First-principles data

Cl_O in amorphous In-Ga-Zn-O (In:Ga:Zn = 4:2:3), at an O site originally bonded to Ga at 1.89 Å, Ga at 1.92 Å, In at 2.29 Å, In at 2.30 Å, Fermi level at the conduction band minimum, against ½Cl2 and ½O2 by HSE06 (relaxed in HSE06) (remark: a learned potential made the glass; not checked against measurements; one site in one model) → formation energy (charge +1) 2.37 eV
BN(CH₃)₂ adsorbed on the Mo (321) facet by r2SCAN+rVV10//rev-vdW-DF2 (remark: the same calculation in rev-vdW-DF2 missed its lab check) → formation energy (against BH3(g), NH3(g), CH4(g) and H2(g)) -1.36 eV
BC adsorbed on CoAl(110) exposing both Al and Co atoms by optB88-vdW//rev-vdW-DF2 (remark: the same calculation in rev-vdW-DF2 missed its lab check) → formation energy (against BH3(g), CH4(g) and H2(g)) 1.32 eV
OH on the Ni/Si-terminated (111) surface of NiSi at an initial O coverage of 10.4 atoms nm⁻², 1.16 nm² cell by optB88-vdW//rev-vdW-DF2 (remark: the same calculation in rev-vdW-DF2 missed its lab check on clean surfaces; the surface itself rearranges; the layer rearranges into a lower form than its reference; the search may have missed a lower arrangement of the layer; may include a further rebuilding of the surface) → formation energy (against H2O(g) and H2(g)) -1.43 eV, change in adsorption energy from the clean surface (positive if weaker) 0.02 eV
F_O in a-InGaZnO₄ (cooling rate 270 K/ps), at an O site originally bonded to Ga at 1.87 Å, Zn at 2.03 Å, Zn at 2.05 Å, In at 2.26 Å, Fermi level at the conduction band minimum, against ½F2 and ½O2 by DD-PBE0 (remark: a learned potential made the glass; not checked against measurements; one site in one model; includes a lasting rearrangement of the glass) → formation energy (charge +1) -0.26 eV, formation energy (charge -1) -0.10 eV
Ru(0001)-adsorbed Si(CH₃)(N(C(CH₃)(NCH₃))(CH₃)) by r2SCAN+rVV10//rev-vdW-DF2 (remark: the same calculation in rev-vdW-DF2 missed its lab check) → formation energy (against CH4(g), NH3(g), SiH4(g) and H2(g)) 1.43 eV
interstitial O in amorphous In-Ga-Zn oxide (In:Ga:Zn = 1:3:6), at a site where it rests at charge 0 as a peroxide ion, with O bonded to Zn at 1.92 Å, Zn at 1.95 Å, Zn at 2.24 Å, and O bonded to Zn at 1.98 Å, Zn at 2.10 Å, Fermi level at the conduction band minimum, against ½O2 by DFT (r2SCAN) (remark: a learned potential made the glass; not checked against measurements, and a related check on crystals missed; one site in one model) → formation energy (charge 0) 1.05 eV
H interstitial near the Al₂O₃/4H-SiC(0001) interface, 3.7 Å into the amorphous Al2O3 from interface 1, the Si face, (0001), of 4H-SiC against Al2O3, bonded to 1 O at charge +1, bonded to 2 Al at charge -1, Fermi level at the VBM of 4H-SiC, against H2 molecules by DFT (r2SCAN) (remark: one site in one model; not checked against measurements) → formation energy (charge 0) 2.21 eV